r2SCAN run on wurtzite cadmium(II) selenide in No. 186, +1.5% biaxial strain in the (0001) plane finished: ΔE vs. the undeformed cell = 3.283 meV per atom, mean biaxial stress (tension positive) = 1.202 GPa
PET-MAD-S 1.6 (machine-learned potential) run on AlAsInP in No. 156, +3% uniaxial strain along [11-20] finished: ΔE vs. the undeformed cell = 6.076 meV per atom, uniaxial stress σ (positive in tension) = 2.655 GPa
PBEsol run on Ge₂HfO₈Sn in No. 35, +2.25% biaxial strain in the (001) plane, other dimensions held finished: ΔE vs. the undeformed cell = 13.16 meV per atom, mean biaxial stress (tension positive) = 8.568 GPa
PBEsol run on wurtzite aluminium antimonide, -2% biaxial strain in the (10-10) plane finished: ΔE vs. the undeformed cell = 8.481 meV per atom, mean biaxial stress (tension positive) = -2.258 GPa
PET-OMat-S (machine-learned potential) run on TaWCo6 in P-6m2, -3% uniaxial strain along [0001] finished: ΔE vs. the undeformed cell = 13.66 meV per atom, uniaxial stress σ (positive in tension) = -12.72 GPa
PET-OMat-S (machine-learned potential) run on akimotoite (magnesium metasilicate) in No. 148, -1% biaxial strain in the (0001) plane finished: ΔE vs. the undeformed cell = 3.029 meV per atom, mean biaxial stress (tension positive) = -5.427 GPa
LDA run on AsIn₂P in No. 115, -2% uniaxial strain along [001] finished: ΔE vs. the undeformed cell = 1.659 meV per atom, uniaxial stress σ (positive in tension) = -1.004 GPa
LDA run on Ba2TiSnO6 in P4/mmm, -0.75% biaxial strain in the (001) plane finished: ΔE vs. the undeformed cell = 1.716 meV per atom, mean biaxial stress (tension positive) = -2.839 GPa
MACE-MPA-0 (machine-learned potential) run on hafnium zirconate (HfZrO₄) in No. 59, -0.8% biaxial strain in the (001) plane finished: ΔE vs. the undeformed cell = 2.504 meV per atom, mean biaxial stress (tension positive) = -4.398 GPa
PET-OMat-S (machine-learned potential) run on Co₄NiSi₁₀ in No. 87, -1.5% biaxial strain in the (001) plane finished: ΔE vs. the undeformed cell = 3.856 meV per atom, mean biaxial stress (tension positive) = -3.145 GPa
rigid-ion Morse (force field) run on rhombohedral BaTiO3 in R3m, -1.5% uniaxial strain along [0001] (remark: doubtful) finished: ΔE vs. the undeformed cell = 2.860 meV per atom, uniaxial stress σ (positive in tension) = -4.757 GPa
PBE+D3(BJ) run on 6H-cadmium diiodide in No. 164, +3% biaxial strain in the (0001) plane finished: ΔE vs. the undeformed cell = 9.458 meV per atom, mean biaxial stress (tension positive) = 1.369 GPa
CHGNet 0.3.0 (machine-learned potential) run on AgCuInSn in No. 31, +3.6% shear strain between [100] and [010] (remark: doubtful: it relaxed to a cell whose proportions differ from the given one's by over 8%) finished: ΔE vs. the undeformed cell = 0.312 meV per atom, shear stress τ = 0.130 GPa
PBE run on O₆RuSnSr₂ in No. 12, +3% uniaxial strain along [001], other dimensions held (remark: doubtful) finished: ΔE vs. the undeformed cell = 8.919 meV per atom
PBEsol run on Ba2PbSnO6 in P4/mmm, +1% uniaxial strain along [110] finished: ΔE vs. the undeformed cell = 0.904 meV per atom, uniaxial stress σ (positive in tension) = 2.140 GPa
SevenNet-l3i5 (machine-learned potential) run on NbO₈TaY₂ in No. 5, -1.2% biaxial strain in the (010) plane finished: ΔE vs. the undeformed cell = 3.684 meV per atom, mean biaxial stress (tension positive) = -3.881 GPa
MACE-MPA-0 (machine-learned potential) run on C₅Ta₄W in No. 166, +0.75% biaxial strain in the (0001) plane finished: ΔE vs. the undeformed cell = 2.305 meV per atom, mean biaxial stress (tension positive) = 4.399 GPa
PBE run on Ge3Si in P-3m1, +1.6% uniaxial strain along [0001] finished: ΔE vs. the undeformed cell = 2.664 meV per atom, uniaxial stress σ (positive in tension) = 2.334 GPa
PET-MAD-S 1.6 (machine-learned potential) run on Sb₃Y₅ in No. 193, +1% uniaxial strain along [1-100] finished: ΔE vs. the undeformed cell = 0.906 meV per atom, uniaxial stress σ (positive in tension) = 1.074 GPa
r2SCAN run on AsBaLi in No. 187, +2.4% biaxial strain in the (0001) plane, other dimensions held finished: ΔE vs. the undeformed cell = 8.220 meV per atom, mean biaxial stress (tension positive) = 2.100 GPa
PBEsol run on AsNbPTa in No. 44, -3% uniaxial strain along [100] finished: ΔE vs. the undeformed cell = 11.56 meV per atom, uniaxial stress σ (positive in tension) = -7.620 GPa
PBEsol run on Ge₆Si₅Sn in No. 25, -1.5% uniaxial strain along [010] finished: ΔE vs. the undeformed cell = 2.111 meV per atom, uniaxial stress σ (positive in tension) = -2.018 GPa
PBE+D3 run on Au₂BrI in No. 38, +2% biaxial strain in the (010) plane (remark: doubtful: it includes the strain energy of another functional's geometry) finished: ΔE vs. the undeformed cell = 6.782 meV per atom
PET-OMAD-S+D3(BJ) (machine-learned potential) run on GeN₄Si₂ in No. 11, +1% uniaxial strain along [010] finished: ΔE vs. the undeformed cell = 1.457 meV per atom, uniaxial stress σ (positive in tension) = 4.230 GPa